DFT results

formula; space group; method; remark; E_f [eV/atom]
RbOsF₆; R3̄m, no. 166; optB86b-vdW; doubtful: it includes the strain energy of another functional's geometry; -2.21
Mg₂SSe; I4̄2d, no. 122; PET-OMAD-S (machine-learned potential); -; -1.31
YAgZnAl₂; I4mm, no. 107; N12; -; -0.35
CuSbTe; C2/c, no. 15; vdW-DF3-opt1; doubtful: it includes the strain energy of another functional's geometry; 0.02
ZnCd₂SSe₂; P3m1, no. 156; DFT (LDA); -; -0.47
PtZr₂S₃Se₃; P3m1, no. 156; MACE-MPA-0+D3(BJ) (machine-learned potential); -; -1.13
Ti2N2O; I4/mmm; DFT-PBEsol; -; -2.06
Sr₃GaPO₃; P6₃/mmc, no. 194; r2SCAN+D4; -; -2.12